Formula; Space group; experiment; Functional; Magnetic moment [μB per atom]
La₅Ni₂In₄; Pbam; -; r²SCAN; 0.03
Ni (nickel); R3̄m; Ni (Fm-3m): saturation moment per atom = 0.606 μB (extrapolated to 0 K); r²SCAN; 0.73
Ag₂CuMnF₈; I4̄m2; -; r2SCAN+U; 0.33
Hf₃Zr₃FeAl₂; P6̄2m; -; r²SCAN; 0.00
RbTl₄Np₃O₁₂; Im3̄m; -; r²SCAN; 0.00
Cs₃Ca₂PuCl₉; P3̄m1; -; r2SCAN+U; 0.40
CrTiBr6; C2/c; -; r2SCAN+U+rVV10; 0.00
Sr2Ni3IrGe4; P-4m2; -; r²SCAN; 0.03
NiGaS2; R3m; -; r²SCAN; 0.00
ZnNiFe₄O₈; R3m; Zn0.5Ni0.5Fe2O4 (alloy, spinel, Fd-3m): saturation moment per atom = 0.714 μB (low temperature); r2SCAN+U; 0.86
CsCrSnS₄; Pm; -; r2SCAN+rVV10; 0.00
Cu2MoO4(SeO3); P21/c; -; r2SCAN+rVV10; 0.00
ZrW₂Mn₉; R3̄m; -; r²SCAN; 0.00
BiMn2Se4; Cmcm; -; r²SCAN; 1.29
Ti₃VIr₆; P2₁/m; -; r²SCAN; 0.00
La₉MgIn₂; P4/mmm; -; r²SCAN; 0.06
ScTi2Sb; Cmcm; -; r²SCAN; 0.00
TiTaCo₂; Fm3̄m; -; r²SCAN; 0.71
Y₂CrO₅; Pnma; -; r2SCAN+U; 0.00
Ti₂Ta₆V; C2/m; -; r²SCAN; 0.00
VSbO₄ (vanadium antimonate); I4₁md; -; r²SCAN; 0.33
Ti3TaIn2; P4/mmm; -; r²SCAN; 0.00
Hf₃Zr₃FeSn₂; P6̄2m; -; r²SCAN; 0.11
Na₂In₂RhO₆; C2/m; -; r²SCAN; 0.09